SrBi2TiO6 in #146
functional: r2SCAN
hole effective mass mh* harmonically averaged over directions: 2.858 m0

HgMn3Se3Te in #156, magnetic moments reversed on every other (11-20) plane
functional: PBEsol
largest on-site spin moment: 4.119 μ_B
total energy relative to the ferromagnetically initialized calculation: -199.8 meV per Mn atom

BaMgZnGa2 in F222
functional: MACE-MPA-0 (machine-learned potential)
E_f: -0.33 eV atom⁻¹

Li2ThBi2 in P-3m1, at 1 GPa
functional: r2SCAN
computed bandgap: 0.75 eV

MnCoPd2Ni2 in #10
functional: PET-OMat-S (machine-learned potential)
Hill-averaged shear modulus GH: 64.13 GPa
Hill-averaged Young's modulus: 171.0 GPa
Poisson's ratio from the Hill-averaged bulk and shear moduli: 0.333
polycrystalline longitudinal sound velocity: 5.173 km s⁻¹
transverse wave speed cT in a polycrystalline solid: 2.587 km s⁻¹
Debye temperature from elastic wave velocities: 369.1 K

TiMnTe4 in P-3m1
functional: rev-vdW-DF2
cell volume per atom: 25.7 Å³/atom

TiAl2 in Cmmm
functional: AM05
near-Fermi-level density of states (DOS, window half-width ≈ 0.2 eV): 0.438 states/eV per atom

Ni2CoAl3 in #156
functional: MACE-MPA-0 (machine-learned potential)
E_f: -0.22 eV atom⁻¹

Zn2GeAs3 in #8
functional: MACE-MPA-0 (machine-learned potential)
cell volume per atom: 23.6 Å³/atom

KMn4As3 in P4/mmm
functional: PET-OMat-S (machine-learned potential)
remark: doubtful: it relaxed to a cell whose proportions differ from the given one's by over 8%
lowest optical phonon frequency at Γ (imaginary shown as negative): 72.62 cm^-1

La2CuP2O in #12
functional: MACE-MPA-0 (machine-learned potential)
bulk modulus B: 89 GPa

Nb5Se4 in #87, shear strain of +2.25% between the [001] and [100] directions
functional: rev-vdW-DF2
near-Fermi-level density of states (DOS, window half-width ≈ 0.2 eV): 0.571 states/eV per atom

PdPtNi4B2 in #38, under biaxial strain of +1.6% in the (001) plane, other dimensions fixed
functional: r2SCAN+rVV10
near-Fermi-level density of states (DOS, window half-width ≈ 0.2 eV): 0.653 states/eV per atom
strain energy per atom: 8.407 meV per atom
average in-plane stress (tensile positive): 7.934 GPa

In2TeS in #46
functional: PET-OMat-S (machine-learned potential)
remark: without LO-TO splitting
ω_max(Γ): 283 cm^-1

Ti2Zr2CN3 in R-3m
functional: rev-vdW-DF2
cell volume per atom: 11.0 Å³/atom

LiCuSO4 in I-4
functional: MACE-MPA-0 (machine-learned potential)
bulk modulus B: 46 GPa

Pd2Co3Pt2Ni in #119
functional: EAM (force field)
lowest optical phonon frequency at Γ (imaginary shown as negative): 91.44 cm^-1

CaMg2Ir in #63, ε_biax = +0.5% in the (001) plane
functional: r2SCAN
lattice parameter along the a axis: 4.265 Å
lattice constant b: 10.44 Å
c-axis length: 7.971 Å
D_calc: 5.259 g/cm3
mean nearest-neighbour (NN) spacing: 2.785 Å
shortest bond length from Ir to its first coordination sphere: 2.707 Å

Cd4MnPd5 in #123, magnetic moments reversed on every other (001) plane
functional: r2SCAN
remark: doubtful: it includes the strain energy of another functional's geometry
total energy relative to the ferromagnetically initialized calculation: 32.42 meV per Mn atom

Rb2Co2O3F2 in #8
functional: r2SCAN
net magnetization: 0.00 μB/atom

SnTeSe in #156
functional: r2SCAN+rVV10
near-Fermi-level density of states (DOS, window half-width ≈ 0.4 eV): 0.251 states/eV per atom

Fe3AlB4 in #47
functional: PBEsol
net magnetization: 0.42 μB/atom

NbVBr6 in #225
functional: r2SCAN
D_calc: 3.723 g/cm3
mean nearest-neighbour (NN) spacing: 2.568 Å
lattice parameter along the a axis: 10.36 Å
⟨d⟩ from the Br site to its 2 NNs: 2.590 Å

Mn2CuGa in #216
functional: PET-OMat-S (machine-learned potential)
remark: without LO-TO splitting
ω_max(Γ): 219 cm^-1